Calculated properties

C10H12N2O2 in P21 by r2SCAN+rVV10 => electrons per atom (filled shells, C 2p) 2.7, band centre from the valence band top (filled shells, C 2p) -5.66 eV, electrons per atom (filled shells, H 1s) 0.7, band centre from the valence band top (filled shells, H 1s) -5.93 eV, electrons per atom (filled shells, O 2p) 4.5, band centre from the valence band top (filled shells, O 2p) -4.11 eV
Na8 Po1 Sb2 in Immm by r2SCAN+rVV10 => mean Bader charge (Na) 0.79 e, mean Bader charge (Sb) -2.29 e, mean Bader charge (Po) -1.72 e